DFT results

monoclinic HfTiN2Cl2 [P2_1/m, no. 11] / DFT-r2SCAN / r2SCAN-calculated ε_inf 5.83
orthorhombic thallium tantalum oxide Tl3TaO4 [Imm2, no. 44] / DFT-r2SCAN / r2SCAN-calculated ε_inf 4.30